First-principles data

r2SCAN predicts that Ag5AuSe4 (C2/m) has an average atomic basin volume of silver from Bader analysis of 19.1 Å3, an average atomic basin volume of gold from Bader analysis of 21.3 Å3 and an average atomic basin volume of selenium from Bader analysis of 24.4 Å3.
r2SCAN gives Ba4YbRu3O12 (Cm, #8) an average atomic basin volume of barium from Bader analysis of 22.7 Å3, an average atomic basin volume of ytterbium from Bader analysis of 11.6 Å3, an average atomic basin volume of ruthenium from Bader analysis of 10.0 Å3 and an average atomic basin volume of oxygen from Bader analysis of 12.9 Å3.
r2SCAN gives Dy3CoGaS7 (P63) an average atomic basin volume of dysprosium from Bader analysis of 15.6 Å3, an average atomic basin volume of cobalt from Bader analysis of 10.5 Å3, an average atomic basin volume of gallium from Bader analysis of 11.4 Å3 and an average atomic basin volume of sulfur from Bader analysis of 25.0 Å3.
r2SCAN predicts that Ag6GaAl5 (C2/m) has an average atomic basin volume of silver from Bader analysis of 19.5 Å3, an average atomic basin volume of gallium from Bader analysis of 17.4 Å3 and an average atomic basin volume of aluminum from Bader analysis of 12.8 Å3.
r2SCAN predicts that Tb4HfAl15 (R-3m) has an average atomic basin volume of terbium from Bader analysis of 17.4 Å3, an average atomic basin volume of hafnium from Bader analysis of 17.9 Å3 and an average atomic basin volume of aluminum from Bader analysis of 19.0 Å3.
r2SCAN gives Sc2RuGe (P4/mmm, #123) an average atomic basin volume of scandium from Bader analysis of 10.6 Å3, an average atomic basin volume of ruthenium from Bader analysis of 24.5 Å3 and an average atomic basin volume of germanium from Bader analysis of 23.2 Å3.
r2SCAN gives BaMgRu2Ge2 (P4mm, #99) an average atomic basin volume of barium from Bader analysis of 28.9 Å3, an average atomic basin volume of magnesium from Bader analysis of 12.2 Å3, an average atomic basin volume of ruthenium from Bader analysis of 21.2 Å3 and an average atomic basin volume of germanium from Bader analysis of 24.4 Å3.
r2SCAN+rVV10 predicts that GaSe2 (P-1, #2) has an average atomic basin volume of gallium from Bader analysis of 14.1 Å3 and an average atomic basin volume of selenium from Bader analysis of 31.3 Å3.
r2SCAN predicts that Hf9V4S (P63/mmc, #194) has an average atomic basin volume of hafnium from Bader analysis of 20.0 Å3, an average atomic basin volume of vanadium from Bader analysis of 16.3 Å3 and an average atomic basin volume of sulfur from Bader analysis of 20.9 Å3.
r2SCAN predicts that CoPtBe2 (Fm-3m, #225) has an average atomic basin volume of cobalt from Bader analysis of 12.5 Å3, an average atomic basin volume of platinum from Bader analysis of 23.8 Å3 and an average atomic basin volume of beryllium from Bader analysis of 1.9 Å3.
r2SCAN predicts that NbMn2Ga5 (I4/mmm, #139) has an average atomic basin volume of niobium from Bader analysis of 15.9 Å3, an average atomic basin volume of manganese from Bader analysis of 12.2 Å3 and an average atomic basin volume of gallium from Bader analysis of 15.5 Å3.
r2SCAN predicts that W6Mo5Mn (P-1, #2) has an average atomic basin volume of tungsten from Bader analysis of 16.6 Å3, an average atomic basin volume of molybdenum from Bader analysis of 15.2 Å3 and an average atomic basin volume of manganese from Bader analysis of 11.7 Å3.
r2SCAN predicts that SrY2Si3O10 (P21/m, #11) has an average atomic basin volume of strontium from Bader analysis of 18.5 Å3, an average atomic basin volume of yttrium from Bader analysis of 12.6 Å3, an average atomic basin volume of silicon from Bader analysis of 2.8 Å3 and an average atomic basin volume of oxygen from Bader analysis of 15.9 Å3.
r2SCAN gives LiPbRu2O8 (C2/m, #12) an average atomic basin volume of lithium from Bader analysis of 3.1 Å3, an average atomic basin volume of lead from Bader analysis of 21.1 Å3, an average atomic basin volume of ruthenium from Bader analysis of 12.4 Å3 and an average atomic basin volume of oxygen from Bader analysis of 16.4 Å3.
r2SCAN predicts that CsRbAl2F8 (R-3) has an average atomic basin volume of cesium from Bader analysis of 37.0 Å3, an average atomic basin volume of rubidium from Bader analysis of 27.1 Å3, an average atomic basin volume of aluminum from Bader analysis of 3.5 Å3 and an average atomic basin volume of fluorine from Bader analysis of 19.1 Å3.
r2SCAN+rVV10 predicts that beta-GaSe (P63/mmc) has an average atomic basin volume of gallium from Bader analysis of 17.2 Å3 and an average atomic basin volume of selenium from Bader analysis of 32.0 Å3.